Simulation summary

Q: What does PBEsol ΔSCF on r2SCAN+rVV10 geometries give for a surface Ga atom (bonded to 3 O, and to O of the adsorbate; 2.0 Å below the adsorbate-free surface's top heavy atom) beside intact adsorbed CO2 on bare amorphous InGaZnO4 substrate (0.86 nm⁻² coverage) (remark: its lab check passed, but had no case like this; one small patch, and a learned potential made the glass; a bond of the surface opens)?
A: The Ga 2p3/2 BE shift from the substrate signal is 0.52 eV.